Simulation summary

Within HSE06, Ag9CuTi17 in I4mm is found to have a DOS within ~0.4 eV of EF of 0.454 states/eV per atom.
Y4AsSe3 in Pm-3m was studied in HSE06, where its DOS within ~0.4 eV of EF equals 0.396 states/eV per atom.
La substituting for Y in YScIr in P31m (1 in 9) was studied in PBEsol, where its DOS within ~0.4 eV of EF equals 1.000 states/eV per atom.
Within r²SCAN, a Pt-on-Rh substitution (next to 12 Ir) in Rh3Ir7 in P-1 (substituted fraction x = 1/9) is found to have a DOS within ~0.4 eV of EF of 1.050 states/eV per atom.
IrLaSiP in P4/nmm was studied in MS1, where its DOS within ~0.4 eV of EF equals 0.319 states/eV per atom.
A Pt-on-Cu substitution in CsCl-type CuPd (substituted fraction x = 1/16) was studied in HSE12 (remark: doubtful), where its DOS within ~0.4 eV of EF equals 0.387 states/eV per atom.
PuZn2 in Fd-3m was studied in TM, where its DOS within ~0.4 eV of EF equals 1.670 states/eV per atom, its spin polarisation of the electronic states near the Fermi level equals 65.37 % and its max. atomic spin moment ms equals 5.216 Bohr magnetons.
Within LDA, neutral antisite Sn on the In sublattice (site 2 of 4) in BiSn2In9 in P4/mmm (24-atom host supercell) is found to have a DOS within ~0.4 eV of EF of 0.493 states/eV per atom.
A Cu-on-Fe substitution (site 1 of 2) in NiFe3 in I4/mmm (substituted fraction x = 1/27) was studied in SOGGA, where its DOS within ~0.4 eV of EF equals 1.228 states/eV per atom, its spin polarisation of the electronic states near the Fermi level equals -17.42 %, its net spin magnetisation per cell equals 68.36 Bohr magnetons and its max. atomic spin moment ms equals 2.482 Bohr magnetons.
Au17FeTi9 in I4mm was studied in HISS, where its DOS within ~0.4 eV of EF equals 0.247 states/eV per atom.
Within r2SCAN+SOC, a Li-on-Au substitution (next to 5 Au, 4 Ca and 1 Sc) in Au4ScCa in P4/mmm (substituted fraction x = 1/16) is found to have a DOS within ~0.4 eV of EF of 0.450 states/eV per atom.
Al2AgCo2 in R3m was studied in PBEsol, where its DOS within ~0.4 eV of EF equals 0.855 states/eV per atom, its spin polarisation of the electronic states near the Fermi level equals -37.80 % and its max. atomic spin moment ms equals 1.097 Bohr magnetons.
W2TaHfSi2 in Fmm2 was studied in HSE06, where its DOS within ~0.4 eV of EF equals 0.517 states/eV per atom.
An Al-on-Co substitution in BiCoLa3 in R-3m (substituted fraction x = 1/7) was studied in PBEsol, where its DOS within ~0.4 eV of EF equals 0.948 states/eV per atom.
Within HSEsol, a neutral W vacancy (site 6 of 6) in W14TiHf in Cmmm (32-atom host supercell) is found to have a DOS within ~0.4 eV of EF of 0.447 states/eV per atom.
A neutral Pd interstitial in Au2Pd3Sr in P6/mmm (36-atom host supercell) was studied in HISS, where its DOS within ~0.4 eV of EF equals 0.263 states/eV per atom.
Mn substituting for Ti (site 1 of 3) in Ti3NbAl2N2 in P3m1 (1 in 12) was studied in PBEsol, where its DOS within ~0.4 eV of EF equals 0.461 states/eV per atom, its spin polarisation of the electronic states near the Fermi level equals 4.06 % and its max. atomic spin moment ms equals 2.164 Bohr magnetons.
Within revTPSS, PbCdAsSb in I212121 is found to have a DOS within ~0.4 eV of EF of 0.183 states/eV per atom.
Within vdW-DF2, a Mn-on-Rh substitution in ZnPtRhTi in I-4m2 (doped with 12.5% manganese) is found to have a DOS within ~0.4 eV of EF of 0.450 states/eV per atom, a spin polarisation of the electronic states near the Fermi level of -13.90 %, a net spin magnetisation per cell of 1.422 Bohr magnetons and a max. atomic spin moment ms of 2.157 Bohr magnetons.
Within r2SCAN+rVV10, SnW2TaS8 in Imm2 is found to have a DOS within ~0.4 eV of EF of 0.202 states/eV per atom.
SnMoSe4 in Pmmn was studied in HSE06, where its DOS within ~0.4 eV of EF equals 0.284 states/eV per atom.
Cd substituting for Mo in beta-MoGe2 in I4/mmm (1 in 9) was studied in PBEsol, where its DOS within ~0.4 eV of EF equals 0.277 states/eV per atom.
A neutral C-on-Ge antisite (site 1 of 4) in Ge2Si3C2 in Cm (42-atom cell) was studied in HSE06, where its DOS within ~0.4 eV of EF equals 0.079 states/eV per atom.
Fe substituting for Co in CoCuF6 in R-3 (1 in 4) was studied in PBEsol (remark: doubtful), where its DOS within ~0.4 eV of EF equals 0.553 states/eV per atom, its spin polarisation of the electronic states near the Fermi level equals -41.60 %, its net spin magnetisation per cell equals 9.629 Bohr magnetons and its max. atomic spin moment ms equals 3.064 Bohr magnetons.
Ni4Co2FeMn in P-4m2 was studied in PBEsol, where its DOS within ~0.4 eV of EF equals 1.098 states/eV per atom, its spin polarisation of the electronic states near the Fermi level equals -4.84 % and its max. atomic spin moment ms equals 2.848 Bohr magnetons.
Ti2WO6 in C222 was studied in PBEsol, where its DOS within ~0.4 eV of EF equals 0.510 states/eV per atom, its spin polarisation of the electronic states near the Fermi level equals 8.67 % and its max. atomic spin moment ms equals 0.295 Bohr magnetons.
An Al-on-Hg substitution in NiHg2TeO6 in R-3 (substituted fraction x = 1/8) was studied in PBEsol (remark: not the ground state; doubtful: the moment doesn't fit the electron count, so bands are partly filled on this k-mesh), where its DOS within ~0.4 eV of EF equals 0.132 states/eV per atom, its spin polarisation of the electronic states near the Fermi level equals -85.10 %, its net spin magnetisation per cell equals 7.486 Bohr magnetons and its max. atomic spin moment ms equals 1.492 Bohr magnetons.
Within PBEsol, a Ca-on-Y substitution (next to 1 Ni and 6 Pt) in NiPt2Y3 in P21/m (substituted fraction x = 1/12) is found to have a DOS within ~0.4 eV of EF of 0.621 states/eV per atom.
Within r2SCAN+D3(BJ), Pt4Zn3Ga in Fmmm is found to have a DOS within ~0.4 eV of EF of 0.202 states/eV per atom.
Within optB88-vdW, W5V8 in R-3m is found to have a DOS within ~0.4 eV of EF of 0.960 states/eV per atom.
A Zn-on-Ge substitution in WGe2 in I4/mmm (substituted fraction x = 1/18) was studied in r2SCAN+SOC, where its DOS within ~0.4 eV of EF equals 0.271 states/eV per atom.
A Sn-on-Ti substitution (site 2 of 3) in Ti2S3 in R-3 (substituted fraction x = 1/12) was studied in PBEsol, where its DOS within ~0.4 eV of EF equals 0.603 states/eV per atom.